Simulation summary

| Crystal | Space group | Method | Mean spin polarisation of a current that phonons alone scatter [%] | Largest spin polarisation along any direction of a current that phonons alone scatter [%] | Size of the mean spin polarisation of a current that phonons alone scatter [%] | Phonon-limited resistivity at 300 K along the best direction [μΩ cm] |
|---|---|---|---|---|---|---|
| Fe2Ge | P-62m | DFT-PBEsol | 86 | 88 | 86 | 18.09 |
| PtFe8 | I4/mmm | DFT-PBEsol | 73 | 75 | 73 | 9.09 |